Calculated properties

K2CeNp2S6 [C2/m, monoclinic] by r2SCAN+rVV10 => mean Bader basin volume (K) 22.0 Å³, mean Bader basin volume (Ce) 19.3 Å³, mean Bader basin volume (Np) 20.6 Å³, mean Bader basin volume (S) 34.3 Å³
C10H24CdCl2N4S2 [P-1, triclinic] by r2SCAN+rVV10 => mean Bader basin volume (N) 16.2 Å³, mean Bader basin volume (H) 5.7 Å³, mean Bader basin volume (Cd) 15.8 Å³, mean Bader basin volume (C) 9.1 Å³, mean Bader basin volume (S) 30.8 Å³, mean Bader basin volume (Cl) 33.0 Å³
CoO2 [C2/m] by r2SCAN+U => mean Bader basin volume (Co) 6.6 Å³, mean Bader basin volume (O) 10.1 Å³
ordered K0.5Li0.5NpTe2 [Cmcm, orthorhombic] by r2SCAN+rVV10 => mean Bader basin volume (K) 22.7 Å³, mean Bader basin volume (Li) 3.7 Å³, mean Bader basin volume (Np) 24.1 Å³, mean Bader basin volume (Te) 48.8 Å³
Mn3Pd3Au2 [Cmmm, orthorhombic] by r2SCAN meta-GGA => mean Bader basin volume (Mn) 11.3 Å³, mean Bader basin volume (Pd) 16.9 Å³, mean Bader basin volume (Au) 19.6 Å³
Rb3KZn2F9 [P-3m1, trigonal] by r2SCAN meta-GGA => mean Bader basin volume (Rb) 24.6 Å³, mean Bader basin volume (K) 16.6 Å³, mean Bader basin volume (Zn) 8.0 Å³, mean Bader basin volume (F) 14.6 Å³
Nb2V2W [Cmcm, orthorhombic] by r2SCAN meta-GGA => mean Bader basin volume (Nb) 16.0 Å³, mean Bader basin volume (V) 13.1 Å³, mean Bader basin volume (W) 20.5 Å³
CrSbSe4 [C2/m, monoclinic] by r2SCAN+rVV10 => mean Bader basin volume (Cr) 10.6 Å³, mean Bader basin volume (Sb) 18.0 Å³, mean Bader basin volume (Se) 28.7 Å³
Y3Mg2Pt3 [P63/mcm, hexagonal] by r2SCAN meta-GGA => mean Bader basin volume (Y) 17.2 Å³, mean Bader basin volume (Mg) 6.5 Å³, mean Bader basin volume (Pt) 36.4 Å³
La5AlSn2 [I4/mcm, tetragonal] by r2SCAN meta-GGA => mean Bader basin volume (La) 28.8 Å³, mean Bader basin volume (Al) 40.2 Å³, mean Bader basin volume (Sn) 38.2 Å³
Ta2FeCo3 [R-3m] by r2SCAN meta-GGA => mean Bader basin volume (Ta) 14.9 Å³, mean Bader basin volume (Fe) 11.7 Å³, mean Bader basin volume (Co) 12.3 Å³
NbSe5 [Cmcm, orthorhombic] by r2SCAN+rVV10 => mean Bader basin volume (Nb) 12.9 Å³, mean Bader basin volume (Se) 27.0 Å³
KInThBr6 [P-31c, trigonal] by r2SCAN+rVV10 => mean Bader basin volume (K) 22.6 Å³, mean Bader basin volume (In) 32.1 Å³, mean Bader basin volume (Th) 21.3 Å³, mean Bader basin volume (Br) 43.7 Å³
BiGaO3 [Pmc21] by r2SCAN meta-GGA => mean Bader basin volume (Bi) 18.4 Å³, mean Bader basin volume (Ga) 7.8 Å³, mean Bader basin volume (O) 12.7 Å³
Sc4GaSbN [Cmcm, orthorhombic] by r2SCAN meta-GGA => mean Bader basin volume (Sc) 12.0 Å³, mean Bader basin volume (Ga) 35.5 Å³, mean Bader basin volume (Sb) 38.9 Å³, mean Bader basin volume (N) 13.8 Å³
YInTe2 [Pmmn] by r2SCAN+rVV10 => mean Bader basin volume (Y) 17.0 Å³, mean Bader basin volume (In) 28.6 Å³, mean Bader basin volume (Te) 43.1 Å³